First-principles data

Calculations on a substitutional arsenic impurity at the nitrogen site neighboring a substitutional arsenic impurity at the nitrogen site in GaN (charge +1, spin 1/2, about Cs symmetry, nucleus: N with 4 Ga at 1.92 to 1.96 Å, 3.32 Å from the atom with the most spin, mean of 2 alike) with DD-PBE0 on HSE06 geometries yield an isotropic hyperfine parameter A_iso of ¹⁴N of 10.2 MHz, a ¹⁴N anisotropic hyperfine constant b (A∥ = a + 2b) of 2.98 MHz, a CQ(¹⁴N) of 0.33 MHz and a net spin within the atom's Voronoi cell of 0.059 electrons.
Calculations on Be on B's site next to C on B's site in h-BN in P63/mmc (at the measured lattice, charge -1, spin 1/2, about Cs symmetry, nucleus: N with 1 C at 1.40 Å and 2 B at 1.44 to 1.46 Å, 1.4 Å from the atom with the most spin) with HSE06 hybrid DFT yield an isotropic hyperfine parameter A_iso of ¹⁴N of -7.23 MHz, a ¹⁴N anisotropic hyperfine constant b (A∥ = a + 2b) of 0.62 MHz, a CQ(¹⁴N) of 1.94 MHz, a quadrupolar asymmetry parameter ηQ of 0.23, a net spin within the atom's Voronoi cell of 0.017 electrons and a spin-up minus spin-down s occupation in the atom's PAW sphere of -0.003 electrons.
Calculations on a substitutional yttrium impurity at the aluminum site neighboring a nitrogen vacancy in AlN (charge 0, spin 1/2, about Cs symmetry, nucleus: N with 3 Al at 1.86 to 1.87 Å and 1 Y at 2.26 Å, 2.26 Å from the atom with the most spin) with DD-PBE0 on HSE06 geometries yield an isotropic hyperfine parameter A_iso of ¹⁴N of -0.40 MHz, a ¹⁴N anisotropic hyperfine constant b (A∥ = a + 2b) of 0.90 MHz, a CQ(¹⁴N) of -0.81 MHz and a net spin within the atom's Voronoi cell of 0.021 electrons.
With r2SCAN on HSE06 geometries, we obtain for a substitutional hafnium impurity at the silicon site neighboring a substitutional oxygen impurity at the nitrogen site in β-Si3N4 (charge 0, spin 1/2, on the N site with 3 Si at a mean 1.73 Å, about Cs symmetry, nucleus: N with 3 Si at 1.73 to 1.75 Å, 3.21 Å from the atom with the most spin) (remark: this charge is never the stable one; in a test radical the isotropic part was over 25% off the all-electron value) an isotropic hyperfine parameter A_iso of ¹⁴N of 23.1 MHz and a ¹⁴N anisotropic hyperfine constant b (A∥ = a + 2b) of 1.34 MHz.
With DD-PBE0 on HSE06 geometries, we obtain for Ni on Si's site in Si2N2O in Cmc21 (charge 0, spin 2, about C1 symmetry, nucleus: N with 2 Si at 1.69 Å and 1 Ni at 1.85 Å, 1.85 Å from the atom with the most spin) an isotropic hyperfine parameter A_iso of ¹⁴N of 10.2 MHz, a ¹⁴N anisotropic hyperfine constant b (A∥ = a + 2b) of -1.76 MHz, a CQ(¹⁴N) of -1.27 MHz and a net spin within the atom's Voronoi cell of 0.257 electrons.
Calculations on a substitutional fluorine impurity at the oxygen site neighboring a substitutional nitrogen impurity at the oxygen site in tetragonal HfSiO4 in I41/amd (charge -1, spin 1/2, about Cs symmetry, nucleus: N with 1 Si at 1.63 Å and 2 Hf at 2.06 to 2.08 Å, part of the defect, 1.63 Å from the atom with the most spin) with DD-PBE0 on HSE06 geometries (remark: this charge is never the stable one) yield an isotropic hyperfine parameter A_iso of ¹⁴N of 21.1 MHz, a ¹⁴N anisotropic hyperfine constant b (A∥ = a + 2b) of 3.80 MHz, a CQ(¹⁴N) of 0.53 MHz and a net spin within the atom's Voronoi cell of 0.066 electrons.
With DD-PBE0 on HSE06 geometries, we obtain for a substitutional nitrogen impurity at the oxygen site neighboring a substitutional nitrogen impurity at the oxygen site in monoclinic ZrO2 (charge +1, spin 1/2, on the O site with 3 Zr at a mean 2.09 Å and the O site with 3 Zr at a mean 2.09 Å, about C1 symmetry, nucleus: N with 1 N at 1.35 Å and 2 Zr at 2.11 to 2.21 Å, part of the defect and with the most spin) an isotropic hyperfine parameter A_iso of ¹⁴N of 21.2 MHz, a ¹⁴N anisotropic hyperfine constant b (A∥ = a + 2b) of 28.6 MHz, a CQ(¹⁴N) of -4.11 MHz and a net spin within the atom's Voronoi cell of 0.573 electrons.